- the gas-phase reaction Hf(NMe2)4(PH3) → Hf(NMe2)4 + PH3: PBE0-D3(BJ) length of the Hf-P bond to the dissociating ligand before dissociation 2.984 Å, Wiberg-Mayer bond order to the leaving group (total) 0.23, relaxed stretching force constant of the bond being broken 21 N/m, atoms-in-molecules (AIM) charge on the leaving ligand in the reactant 0.01 e, bond snapping energy (electronic, unrelaxed fragments) 45 kJ mol⁻¹